Simulation summary

formula & space group & system & functional & remark & result \\
\hline
VPtB (vanadium platinum boride) & Cmcm, No. 63 & (100) face, film thickness 9.3 Å & SOGGA & - & vacuum work function 4.8 eV \\
CaPtP & P63/mmc & - & SevenNet-l3i5 (machine-learned potential) & - & V/N 20 Å^3/atom \\
Nb-Mn-Al compound Nb$_2$Mn$_3$Al & P6$_3$/mmc, No. 194 & - & SevenNet-0 (machine-learned potential) & - & elastic stiffness constant C$_{44}$ 33.33 GPa; Poisson's ratio (Hill) 0.386; longitudinal acoustic velocity (polycrystalline average) 5.710 km/s; S-wave velocity of the polycrystalline material 2.457 km/s; Θ$_D$ (elastic) 343.0 K \\
WSTe & F$\bar{4}$3m, No. 216 & (110) face, film thickness 9.0 Å & MACE-MPA-0 (machine-learned potential) & - & surface energy σ 0.9 J m-2 \\
CaTi2Ir3 & P4/mmm & neutral Ca vacancy, 54-atom cell & rMS-RPBEl & - & density of electronic states g(E) within roughly 0.4 eV on either side of the Fermi level 0.499 states/eV per atom \\
Ta$_2$Nb$_4$C$_3$N$_3$ & P$\bar{3}$m1, No. 164 & point defect $\mathrm{S_{N}}$ (next to 6 Ta), site fraction 1/12 & DFT-PBEsol & - & density of electronic states g(E) within roughly 0.4 eV on either side of the Fermi level 0.339 states/eV per atom \\
Mn3Zn2Ga2 & C2/m & (100) surface, 4.5 Å film & DFT-r2SCAN & doubtful: it includes the strain energy of another functional's geometry & surface energy σ 1.4 J m-2 \\
ScHf$_2$ZrN$_4$ (scandium hafnium zirconium nitride) & P2/m, No. 10 & point defect $\mathrm{Hf_{Sc}}^{0}$, supercell of 32 atoms & DFT-r2SCAN & - & average outward breathing displacement of the defect's nearest neighbours -0.011 Å; max. displacement of host atoms 0.025 Å \\
LaTeSe2O & P4/nmm, No. 129 & - & DFT-HSE06 & doubtful: it includes the strain energy of another functional's geometry & formation energy -1.7 eV atom⁻¹ \\
hexagonal tungsten trioxide & P6/mmm, No. 191 & point defect $\mathrm{Hf_{W}}$, x_Hf = 11.1% & DSH & - & calculated occupied-unoccupied gap 0.000 eV \\
ZrGe$_2$O$_6$ & P$\bar{3}$1m, No. 162 & - & r²SCAN+rVV10 & - & V/N 10 Å^3/atom \\
Mo-Pt-Cu compound MoPt$_2$Cu & P4/mmm, No. 123 & point defect $\mathrm{W_{Mo}}$, site fraction 1/8 & OFR2 & doubtful: it includes the strain energy of another functional's geometry & substitutional energy 0.1 eV \\
Ag$_3$Br$_2$Cl$_2$ & P$\bar{1}$, No. 2 & point defect $\mathrm{S_{Br}}$, site fraction 1/10 & DFT-r2SCAN & - & density of electronic states g(E) within roughly 0.4 eV on either side of the Fermi level 0.465 states/eV per atom \\
Hf$_2$ZrS$_4$Se$_2$ & C2, No. 5 & - & HSE06+D3 & doubtful & conduction-band effective mass 0.57 m0 \\
ordered PbSnSe$_{0.5}$Te$_{1.5}$ & Cm, No. 8 & - & DFT-r2SCAN & - & 50th-percentile optical transition energy 1.920 eV \\
ordered YTe$_{0.5}$Se$_{0.5}$ & P4mm, No. 99 & (110) face, film thickness 14.5 Å & WC & - & vacuum work function 2.8 eV \\
θ-Al2Cu & I4/mcm & - & WC & - & density of electronic states g(E) within roughly 0.4 eV on either side of the Fermi level 0.344 states/eV per atom \\
orthorhombic La$_2$CoO$_4$ & Cmce, No. 64 & - & DFT-PBEsol & - & net magnetization 0.2 μB/atom \\
Ba$_2$TiSe$_4$ (barium titanium selenide) & I4/mmm, No. 139 & (100) face, film thickness 9.8 Å & DFT-HSE06 & - & ionization potential 4.7 eV \\
W2NbTiN4 & Amm2, No. 38 & neutral W-site vacancy (V(W)) (site 1 of 2), 24-site supercell, all Δμ = 0 relative to the elemental phases & r²SCAN+SOC & doubtful: it includes the strain energy of another functional's geometry & E$_{form}$ 1.3 eV \\
ZrVS$_2$Se$_2$ & P2/m, No. 10 & two-dimensional structure, layer count 2 & TASK & - & vacuum work function 6.0 eV \\
MoNiSi (molybdenum nickel silicide) & Pnma, No. 62 & (010) face, film thickness 9.0 Å & DFT-HSE06 & doubtful: it includes the strain energy of another functional's geometry & surface energy σ 2.8 J m-2 \\
La2Au3ZnGa4 & P-4m2 & neutral Au vacancy (4-fold site), 30-atom cell, from the pure elements & DFT-HSE06 & doubtful: it includes the strain energy of another functional's geometry & E$_{form}$ 1.9 eV \\
beryllium oxide & P6$_3$/m, No. 176 & (0001) face, film thickness 6.9 Å & Tersoff (force field) & - & surface energy σ 0.6 J m-2 \\